Simulation summary

The (012) surface of CuLu$_3$O$_6$ (space group P$\bar{1}$, triclinic) was studied in r²SCAN+U, where its surface energy equals 1.25 J/m². The (103) surface of In$_3$Nb$_{12}$Ta (space group Pmmm, orthorhombic) was studied in r2SCAN, where its surface energy equals 2.25 J/m². The (211) surface of Zn$_9$Cu$_7$ (space group Pm$\bar{3}$m, cubic) was studied in LDA, where its surface energy equals 1.57 J/m². The (001) surface of cementite (Fe$_3$C) was studied in r2SCAN, where its surface energy equals 2.18 J/m².